Task: estimate the r2SCAN meta-GGA result for platinum aluminum chromium oxide (Pt₂AlCrO₈) (Immm, No. 71).
Answer: Pt-projected ⟨ωph⟩ 218 cm^-1, Al-projected ⟨ωph⟩ 374 cm^-1, Cr-projected ⟨ωph⟩ 314 cm^-1 and O-projected ⟨ωph⟩ 514 cm^-1

Task: estimate the r2SCAN meta-GGA result for double perovskite Sr₂LaBiO₆.
Answer: Sr-projected ⟨ωph⟩ 126 cm^-1, La-projected ⟨ωph⟩ 143 cm^-1, Bi-projected ⟨ωph⟩ 161 cm^-1 and O-projected ⟨ωph⟩ 347 cm^-1

Task: estimate the r2SCAN+rVV10 result for Ge(SO4)2 (C2/c).
Answer: Ge-projected ⟨ωph⟩ 269 cm^-1, S-projected ⟨ωph⟩ 663 cm^-1 and O-projected ⟨ωph⟩ 532 cm^-1

Task: estimate the r2SCAN+U result for A-site-ordered perovskite GdCu₃Fe₄O₁₂.
Answer: Gd-projected ⟨ωph⟩ 105 cm^-1, Cu-projected ⟨ωph⟩ 270 cm^-1, Fe-projected ⟨ωph⟩ 251 cm^-1 and O-projected ⟨ωph⟩ 442 cm^-1

Task: estimate the r2SCAN meta-GGA result for thorium iridium boride (ThIr₃B₂) (P6/mmm, No. 191).
Answer: Th-projected ⟨ωph⟩ 90 cm^-1, Ir-projected ⟨ωph⟩ 122 cm^-1 and B-projected ⟨ωph⟩ 438 cm^-1

Task: estimate the r2SCAN meta-GGA result for monoclinic BaCO₃ (P2₁/m, No. 11).
Answer: Ba-projected ⟨ωph⟩ 101 cm^-1, C-projected ⟨ωph⟩ 996 cm^-1 and O-projected ⟨ωph⟩ 470 cm^-1

Task: estimate the r2SCAN+U result for Ge1 O4 V1 (I4₁md, No. 109).
Answer: Ge-projected ⟨ωph⟩ 270 cm^-1, V-projected ⟨ωph⟩ 312 cm^-1 and O-projected ⟨ωph⟩ 497 cm^-1

Task: estimate the r2SCAN meta-GGA result for CeFeGe3 (I4mm).
Answer: Ce-projected ⟨ωph⟩ 102 cm^-1, Fe-projected ⟨ωph⟩ 243 cm^-1 and Ge-projected ⟨ωph⟩ 151 cm^-1

Task: estimate the r2SCAN meta-GGA result for Y2Ir2O7 (Fd-3m).
Answer: Y-projected ⟨ωph⟩ 171 cm^-1, Ir-projected ⟨ωph⟩ 193 cm^-1 and O-projected ⟨ωph⟩ 458 cm^-1

Task: estimate the r2SCAN meta-GGA result for beta-Al2TiO5 (Cmcm).
Answer: Al-projected ⟨ωph⟩ 412 cm^-1, Ti-projected ⟨ωph⟩ 355 cm^-1 and O-projected ⟨ωph⟩ 495 cm^-1

Task: estimate the r2SCAN+U+rVV10 result for Tl₂MnF₅·H₂O (Cmcm, No. 63).
Answer: Tl-projected ⟨ωph⟩ 50 cm^-1, Mn-projected ⟨ωph⟩ 300 cm^-1, O-projected ⟨ωph⟩ 355 cm^-1, H-projected ⟨ωph⟩ 1689 cm^-1 and F-projected ⟨ωph⟩ 255 cm^-1

Task: estimate the r2SCAN meta-GGA result for copper rhodium tin selenide (CuRhSnSe₄) (Imma, No. 74).
Answer: Cu-projected ⟨ωph⟩ 113 cm^-1, Rh-projected ⟨ωph⟩ 186 cm^-1, Sn-projected ⟨ωph⟩ 137 cm^-1 and Se-projected ⟨ωph⟩ 168 cm^-1

Task: estimate the r2SCAN+rVV10 result for manganese tin selenide (Mn₂SnSe₄) (Pnma, No. 62).
Answer: Mn-projected ⟨ωph⟩ 128 cm^-1, Sn-projected ⟨ωph⟩ 144 cm^-1 and Se-projected ⟨ωph⟩ 137 cm^-1

Q: What does r2SCAN meta-GGA give for O3-NaVS₂ (R3̄m, No. 166)?
A: The Na-projected ⟨ωph⟩ is 170 cm^-1, the V-projected ⟨ωph⟩ is 186 cm^-1 and the S-projected ⟨ωph⟩ is 238 cm^-1.

Task: estimate the r2SCAN meta-GGA result for Ag6IrF12 (R-3).
Answer: Ag-projected ⟨ωph⟩ 101 cm^-1, Ir-projected ⟨ωph⟩ 185 cm^-1 and F-projected ⟨ωph⟩ 240 cm^-1

Q: What does r2SCAN+U give for barium manganese oxide (BaMn₂O₄) (P2₁/m, No. 11)?
A: The Ba-projected ⟨ωph⟩ is 105 cm^-1, the Mn-projected ⟨ωph⟩ is 272 cm^-1 and the O-projected ⟨ωph⟩ is 406 cm^-1.

Task: estimate the r2SCAN+rVV10 result for Zn2TeSe (P3m1).
Answer: Zn-projected ⟨ωph⟩ 144 cm^-1, Te-projected ⟨ωph⟩ 121 cm^-1 and Se-projected ⟨ωph⟩ 150 cm^-1

Q: What does r2SCAN meta-GGA give for As1 P1 Si1 Zn1 (I2₁2₁2₁, No. 24)?
A: The Zn-projected ⟨ωph⟩ is 154 cm^-1, the Si-projected ⟨ωph⟩ is 350 cm^-1, the As-projected ⟨ωph⟩ is 190 cm^-1 and the P-projected ⟨ωph⟩ is 309 cm^-1.

Task: estimate the r2SCAN+rVV10 result for thulium silver telluride (TmAgTe₂) (P3̄m1, No. 164).
Answer: Ag-projected ⟨ωph⟩ 57 cm^-1, Tm-projected ⟨ωph⟩ 93 cm^-1 and Te-projected ⟨ωph⟩ 104 cm^-1

Task: estimate the r2SCAN+rVV10 result for AuAlTe (C2/m).
Answer: Au-projected ⟨ωph⟩ 86 cm^-1, Al-projected ⟨ωph⟩ 282 cm^-1 and Te-projected ⟨ωph⟩ 104 cm^-1

Q: What does r2SCAN+U give for cobalt manganese oxide (CoMn₄O₈) (C2/m, No. 12)?
A: The phonon band centre is 404 cm^-1, the Debye temperature from the mean lattice vibrational frequency is 774 K, the maximum phonon gap width Δω_max is 0 cm^-1, the zero-point energy is 75.1 meV atom⁻¹ and the specific heat at constant volume at 298 K is 0.575 kJ/(kg K).

Q: What does r2SCAN+U give for wurtzite CoO (P63mc)?
A: The Co-projected ⟨ωph⟩ is 200 cm^-1 and the O-projected ⟨ωph⟩ is 442 cm^-1.

Q: What does r2SCAN meta-GGA give for As2 Cu5 O10 (P1̄, No. 2)?
A: The Cu-projected ⟨ωph⟩ is 192 cm^-1, the As-projected ⟨ωph⟩ is 322 cm^-1 and the O-projected ⟨ωph⟩ is 455 cm^-1.

Task: estimate the r2SCAN meta-GGA result for Ag5PS4Cl2 (Amm2).
Answer: Ag-projected ⟨ωph⟩ 65 cm^-1, P-projected ⟨ωph⟩ 382 cm^-1, S-projected ⟨ωph⟩ 251 cm^-1 and Cl-projected ⟨ωph⟩ 152 cm^-1

Task: estimate the r2SCAN+rVV10 result for Cl1 La1 Te1 (P4/nmm, No. 129).
Answer: La-projected ⟨ωph⟩ 102 cm^-1, Te-projected ⟨ωph⟩ 98 cm^-1 and Cl-projected ⟨ωph⟩ 183 cm^-1

Q: What does r2SCAN+rVV10 give for nickel manganese iron sulfide (NiMnFeS₃) (P2₁/m, No. 11)?
A: The phonon band centre is 210 cm^-1, the Debye temperature from the mean lattice vibrational frequency is 404 K, the maximum phonon gap width Δω_max is 14 cm^-1, the zero-point energy is 39.1 meV atom⁻¹ and the specific heat at constant volume at 298 K is 0.511 kJ/(kg K).

Task: estimate the r2SCAN+rVV10 result for Ag2Te2S (C2/m).
Answer: Ag-projected ⟨ωph⟩ 78 cm^-1, Te-projected ⟨ωph⟩ 94 cm^-1 and S-projected ⟨ωph⟩ 217 cm^-1

Task: estimate the r2SCAN meta-GGA result for Sr2LaPtO6 (P21/c).
Answer: phonon band centre 277 cm^-1, Debye temperature from the mean lattice vibrational frequency 532 K, maximum phonon gap width Δω_max 85 cm^-1, zero-point energy 51.6 meV atom⁻¹ and specific heat at constant volume at 298 K 0.345 kJ/(kg K)

Q: What does r2SCAN+rVV10 give for BiGaAl2S6 (C2/c)?
A: The Bi-projected ⟨ωph⟩ is 78 cm^-1, the Ga-projected ⟨ωph⟩ is 178 cm^-1, the Al-projected ⟨ωph⟩ is 315 cm^-1 and the S-projected ⟨ωph⟩ is 244 cm^-1.

Task: estimate the r2SCAN meta-GGA result for LiLuF4 (I41/a).
Answer: Li-projected ⟨ωph⟩ 409 cm^-1, Lu-projected ⟨ωph⟩ 141 cm^-1 and F-projected ⟨ωph⟩ 300 cm^-1

Q: What does r2SCAN meta-GGA give for H1 Na1 O4 Si1 Zn1 (P2₁2₁2₁, No. 19)?
A: The Na-projected ⟨ωph⟩ is 160 cm^-1, the Zn-projected ⟨ωph⟩ is 192 cm^-1, the H-projected ⟨ωph⟩ is 1626 cm^-1, the Si-projected ⟨ωph⟩ is 583 cm^-1 and the O-projected ⟨ωph⟩ is 481 cm^-1.

Task: estimate the r2SCAN meta-GGA result for O4 Si1 Sr2 (Fddd, No. 70).
Answer: Sr-projected ⟨ωph⟩ 144 cm^-1, Si-projected ⟨ωph⟩ 574 cm^-1 and O-projected ⟨ωph⟩ 444 cm^-1